Computed values

crystal & case & method & remark & result \\
\hline
reaction Cu(hfac)(vtms)(g) + 21/16 O2(g) → Cu(s) + vtms(g) + 5/4 CF4(g) + 7/8 CO2(g) + 23/8 CO(g) + HF(g) & hfac: hexafluoroacetylacetonate, vtms: vinyltrimethylsilane, SiC5H12 & rev-vdW-DF2 & this method missed its lab check, putting depositions too far uphill & electronic reaction energy ΔE_r -3.36 eV; reaction free energy at 200 °C with each gas at 1 bar -7.18 eV; reaction free energy at 300 °C with each gas at 1 bar -7.91 eV; reaction free energy at 400 °C with each gas at 1 bar -8.64 eV \\
gas-phase reaction Hf(OMe)4(OMe2) → Hf(OMe)4 + Me2O & - & ωB97M-V//PBE0-D3(BJ) & not checked against measurements & Δ_rG (298 K, 1 bar) 4 kJ/mol; Δ_rG (500 K, 1 bar) -27 kJ/mol \\
gaseous ScCl3(PMe3) & name: trichloro(trimethylphosphine)scandium & ωB97M-V//ωB97X-D3(BJ) & - & ΔE for cation relaxation from the neutral equilibrium structure -1.19 eV; ΔE for anion relaxation from the neutral equilibrium structure -0.67 eV \\
Sc+W co-substituted HfO2 with the tetragonal P42/nmc structure (cation-site fractions: 12.5% Sc, 6.25% W) & stress-free, Hf26Sc4W2O64 SQS supercell, one configuration & HSE06 on r2SCAN+rVV10 geometries & not checked against measurements; the tetragonal cell is distorted, and is tetragonal only on average & calculated bandgap (counting any defect levels) 4.4 eV \\
otherwise H-covered Si(001)-2×1 & band of the O-H stretch of OH bonded to Si (one mode per cell) at the reacting site after the step H2O(g) → OH* + H* (at the two atoms of one dimer (bare Si and bare Ge)), 2.4 nm² cell & rev-vdW-DF2 & the product may have lower forms & average length of the bonds undergoing the stretching vibration 0.972 Å \\
ferroelectric Pca2_1 Hf0.5Zr0.5O2(001) film sandwiched between W(110) electrodes under short-circuit conditions & 8 cation planes thick, ordered alloy, bcc W strained to fit the film, abrupt single-domain model, polarization counted from cubic fluorite, with Sr in place of all the outermost cations and 1 O removed for each outermost cation at its top interface, polarized toward the top interface & PBEsol on r2SCAN+rVV10 geometries & not checked against measurements; the film became distorted at an interface & n-type Schottky barrier shift at the top interface with respect to the stoichiometric case 0.55 eV \\
detachment of CH2CHCH from surface-bound Ir(CH2CHCH), with both CH2CHCH and Ir staying adsorbed, on Ir(100) & - & rev-vdW-DF2 & this method missed its lab check & barrier height from the adsorbed reactant to the transition state 0.55 eV \\
exchange reaction TaH(CH3O)4(g) + AlH3(g) → TaH2(CH3O)3(g) + AlH2(CH3O)(g) & - & ωB97X-D3(BJ) & - & new Ta–H bond length in the first product 1.79 Å; first-product Mayer bond order for the newly created Ta–H bond 0.98; Hirshfeld partial charge on the Ta atom of the first product 0.70 e; new Al–O bond length in the second product 1.69 Å; MBO(Al–O) for the new bond in the second product 1.17; Hirshfeld charge on Al in the second product 0.56 e \\
bare ruthenium (0001) substrate & band of the C-H stretch of CH3 bonded to N (the higher in wavenumber of 2 such; 2 modes per cell) at the reacting site before the step SiMe3* → SiMe2* + Me* (earlier: SiMe3(NMe2) dissociates at its bond to NMe2), in-plane cell area of 1.0 nm² & r2SCAN+rVV10 & such values missed their lab check in r2SCAN+rVV10 & ω_harm (intensity-weighted mean) 2968 1/cm; anharmonic wavenumber ν̃_anh (Morse approximation) 2812 1/cm; harmonic wavenumber with deuterium substituted for hydrogen 2172 1/cm \\
the reaction Si2Cl6* → 2 SiCl3* on Co/Si-terminated CoSi(100) precovered with 2.6 Me-amd per nm² & 1.56 nm² cell, Me-amd: N,N'-dimethylacetamidinate & harmonic transition-state theory on r2SCAN+rVV10//rev-vdW-DF2 & the same calculation in rev-vdW-DF2 missed its lab check on clean surfaces' barriers; the barrier may be too high, as the path starts above the reactants' lowest state; the barrier may be too low, as DFT didn't follow the whole path; the slab's lower magnetic state isn't used; may be too fast, as any rise to the separated fragments isn't counted & log10(k_1/s⁻¹), forward step, T = 200 °C -3.4; log10(k_1/s⁻¹), forward step, T = 300 °C -0.3; log10(k_1/s⁻¹), forward step, T = 400 °C 1.8; log10 of the reactive sticking probability at 300 °C, assuming no blocking by the layer -6.1 \\
pristine (10-10) face of AlN & ordered monolayer of the alcohol C4H10O (R-OH → RO* + H*, R = butyl, H* on a surface anion), 4.32 molecules/nm², 2 per cell & rev-vdW-DF2 & this kind of calculation missed its lab check; such tilts were far too large & mean θ_tilt (tail axis to surface normal) 49 degrees \\
Q³ α-cristobalite SiO2(101) surface (4.9 SiOH nm⁻²) & band of the B-O stretch of O bonded to B and Si (mixed with the symmetric B-O stretch of OH bonded to B; one mode per cell) at the reacting site before the step B-O-H* + HfCl4 → B-O-HfCl3* + HCl (earlier: BCl3 binds at O-H and loses Cl as HCl, then H2O replaces the grafted group's Cl with OH, releasing HCl (twice)), in-plane cell area of 1.6 nm² & rev-vdW-DF2 & such values missed their lab check in r2SCAN+rVV10 & harmonic normal-mode frequency 1398 1/cm \\